Computed values

crystal; symmetry; system; method; remark; ionization potential [eV]; observed
ordered CaSe0.5Te0.5 (11-20) surface; #166; 4.4 Å thick; HSE06; -; 5.4; -
Al3BP4 (010) surface; #8; 7.4 Å thick; PBE+D3(BJ); -; 5.5; -
ordered Zr0.5Ti0.5S2 (010) surface; #11; 5.5 Å thick; PBE; -; 6.2; -
AsIn3PSb (100) surface; #44; 10.9 Å thick; r2SCAN; -; 4.9; -
zinc metastannate (001) surface; #12; 17.6 Å thick; PBE+U; -; 7.8; -
Pb4SSe2Te; -; ultrathin sheet; PBEsol; doubtful; 4.4; -
1T-tin disulfide; -; ultrathin sheet, 5 layers thick; r²SCAN+D3(BJ); -; 6.9; SnS2 (P-3m1): ionisation energy 6.44 eV (single crystal, 300 K, slight surface contamination, possible band bending, XPS)
Bi4Sb2Te9; -; ultrathin sheet; PBEsol; -; 5.2; -